{"compound": "α-cristobalite SiO2 (101) with silanol number αOH = 4.9 nm⁻² (single silanols)", "system": "C atom (in C10H28GeO2SbSi2; bonded to 3 H and C; one of 2 alike) of the adsorbed product of the step O-Ge(OEt)3* + Sb(SiMe3)3 → O-Ge(OEt)2(Sb(SiMe3)2)* + SiMe3(OEt) (earlier: Ge(OEt)4 binds at O-H and loses OEt as EtOH), coverage 0.61 × 10¹⁴ cm⁻²", "method": "PBEsol ΔSCF on r²SCAN+rVV10 geometries", "remark": "its lab check passed, but had no case like this; the product may have lower forms; less sure, as electrons probably drifted into a level that the hole pulls down", "BE(C 1s) relative to E_vac of the surface prior to adsorption (single-line experimental calibration) [eV]": 290.32}